[DFT (r2SCAN)] MoPAs (Cm), neutral Mo(i) defect, 36-site supercell, all Δμ = 0 relative to the elemental phases (remark: doubtful: it includes the strain energy of another functional's geometry): formation energy = 3.65 eV
[PBE+D3(BJ)] molybdenum niobium sulfide MoNbS4 (P-6m2), neutral v(Mo) defect, calculated in a cell of 24 atoms: density of states within about 0.4 eV of the Fermi level = 0.713 states/eV per atom
[HSE06@PBE] Cd3S2Se (Imm2): calculated band gap = 1.68 eV
[DFT (PBEsol)] NaNO2 (Imm2), (100) surface, 7.1 Å film: ionization energy = 5.54 eV
[PET-MAD-S 1.6 (machine-learned potential)] ordered Zr0.4Ti0.6N (R-3m), Bi(Zr) defect, 1 of 8 replaced: substitution energy = 7.67 eV
[DFT (PBE)] LiSiNO (Pca2_1), Cd(Li) defect, 1 of 8 replaced (remark: doubtful): net spin moment of the cell = 0.926 μB
[DFT (PBEsol)] intermetallic Au2Ag3Cu3 (P4mm), Cd(Au) defect (next to 4 Ag and 8 Cu), 1 of 8 replaced: density of states within about 0.4 eV of the Fermi level = 0.270 states/eV per atom
[PET-OMat-S (machine-learned potential)] ordered W0.5Mo0.5N (Cm), neutral v(Mo) defect (site 2 of 2), 24-site supercell, all Δμ = 0 relative to the elemental phases: formation energy = -1.02 eV